| Formula | Space group | Method | Result |
|---|---|---|---|
| GdCo4B | P6/mmm | r2SCAN meta-GGA | occupation n_5d per Gd atom 2.4; mean energy of the filled gadolinium 5d states measured from the Fermi level -2.92 eV; occupation n_4f per Gd atom 7.0; mean energy of the filled gadolinium 4f states measured from the Fermi level -4.79 eV; occupation n_3d per Co atom 7.8; mean energy of the filled cobalt 3d states measured from the Fermi level -2.50 eV |
| monoclinic Sr₂CrMoO₆ | P2₁/c | r2SCAN+U | occupation n_3d per Cr atom 4.1; band center ε_3d − E_VBM of occupied Cr states -3.11 eV; occupation n_4d per Mo atom 3.6; band center ε_4d − E_VBM of occupied Mo states -5.18 eV; occupation n_2p per O atom 5.1; band center ε_2p − E_VBM of occupied O states -3.95 eV |
| LaGaAl2 | Cmcm | r2SCAN meta-GGA | occupation n_5d per La atom 2.4; mean energy of the filled lanthanum 5d states measured from the Fermi level -1.90 eV; occupation n_4f per La atom 0.1; mean energy of the filled lanthanum 4f states measured from the Fermi level -1.29 eV; occupation n_4s per Ga atom 1.1; mean energy of the filled gallium 4s states measured from the Fermi level -6.00 eV |
| rhombohedral Cu₂Au₄GaSb | R-3m | r2SCAN meta-GGA | occupation n_3d per Cu atom 9.8; mean energy of the filled copper 3d states measured from the Fermi level -2.64 eV; occupation n_5d per Au atom 9.7; mean energy of the filled gold 5d states measured from the Fermi level -5.09 eV; occupation n_4s per Ga atom 1.4; mean energy of the filled gallium 4s states measured from the Fermi level -7.12 eV |
| Y3FeGa3Sn2 | P-62m | r2SCAN meta-GGA | occupation n_4p per Ga atom 2.2; mean energy of the filled gallium 4p states measured from the Fermi level -3.20 eV; occupation n_5s per Sn atom 1.3; mean energy of the filled tin 5s states measured from the Fermi level -7.75 eV; occupation n_5p per Sn atom 2.9; mean energy of the filled tin 5p states measured from the Fermi level -2.51 eV |
| rhombohedral YPd₄CuZn₂ | R-3m | r2SCAN meta-GGA | occupation n_4d per Y atom 2.1; mean energy of the filled yttrium 4d states measured from the Fermi level -2.81 eV; occupation n_4d per Pd atom 9.5; mean energy of the filled palladium 4d states measured from the Fermi level -3.24 eV; occupation n_3d per Cu atom 9.8; mean energy of the filled copper 3d states measured from the Fermi level -2.50 eV |
| trigonal CaScNi₂Ge₂ | P-3m1 | r2SCAN meta-GGA | occupation n_4p per Ge atom 3.5; mean energy of the filled germanium 4p states measured from the Fermi level -2.75 eV |
| tetragonal HfNbRu₂ | P4/mmm | r2SCAN meta-GGA | occupation n_5d per Hf atom 2.9; mean energy of the filled hafnium 5d states measured from the Fermi level -3.51 eV; occupation n_4d per Nb atom 4.0; mean energy of the filled niobium 4d states measured from the Fermi level -3.44 eV; occupation n_4d per Ru atom 7.3; mean energy of the filled ruthenium 4d states measured from the Fermi level -3.41 eV |
| tetragonal Hf₂MnCo₅B₂ | P4/mbm | r2SCAN meta-GGA | occupation n_5d per Hf atom 3.1; mean energy of the filled hafnium 5d states measured from the Fermi level -3.24 eV; occupation n_3d per Mn atom 5.6; mean energy of the filled manganese 3d states measured from the Fermi level -2.62 eV; occupation n_3d per Co atom 7.8; mean energy of the filled cobalt 3d states measured from the Fermi level -2.34 eV |
| triclinic C₈H₁₁Cl₂CuN₂ | P-1 | r2SCAN+rVV10 | occupation n_2p per C atom 2.8; band center ε_2p − E_VBM of occupied C states -5.86 eV; occupation n_3p per Cl atom 5.7; band center ε_3p − E_VBM of occupied Cl states -2.44 eV |
| orthorhombic InSbSe₃ | Pnma | r2SCAN+rVV10 | occupation n_5s per In atom 1.0; band center ε_5s − E_VBM of occupied In states -5.61 eV; occupation n_5p per In atom 1.6; occupation n_5s per Sb atom 1.9; band center ε_5s − E_VBM of occupied Sb states -8.21 eV; occupation n_5p per Sb atom 2.5 |
| tetragonal Ti₂Ir₂Sn | P4/mbm | r2SCAN meta-GGA | occupation n_5p per Sn atom 2.9; mean energy of the filled tin 5p states measured from the Fermi level -3.89 eV |
| triclinic C₂₀H₂₆N₄O₆S₂ | P-1 | r2SCAN+rVV10 | occupation n_2p per N atom 3.3; band center ε_2p − E_VBM of occupied N states -5.31 eV; occupation n_3p per S atom 2.7; band center ε_3p − E_VBM of occupied S states -4.56 eV |
| orthorhombic Ca₃Al₂Sb₄ | Pnnm | r2SCAN+rVV10 | occupation n_3p per Al atom 2.0; occupation n_5s per Sb atom 1.6; band center ε_5s − E_VBM of occupied Sb states -9.39 eV; occupation n_5p per Sb atom 4.3; band center ε_5p − E_VBM of occupied Sb states -2.42 eV |
| tetragonal La₂ZrIrP₂O₂ | P-4m2 | r2SCAN meta-GGA | occupation n_5d per La atom 1.4; mean energy of the filled lanthanum 5d states measured from the Fermi level -4.23 eV; occupation n_4f per La atom 0.2; mean energy of the filled lanthanum 4f states measured from the Fermi level -3.38 eV; occupation n_4d per Zr atom 3.1; mean energy of the filled zirconium 4d states measured from the Fermi level -3.08 eV |
| hexagonal TaVGeC | P-6m2 | r2SCAN meta-GGA | occupation n_5d per Ta atom 4.0; mean energy of the filled tantalum 5d states measured from the Fermi level -3.91 eV; occupation n_3d per V atom 3.9; mean energy of the filled vanadium 3d states measured from the Fermi level -2.69 eV; occupation n_4s per Ge atom 1.4; mean energy of the filled germanium 4s states measured from the Fermi level -9.21 eV |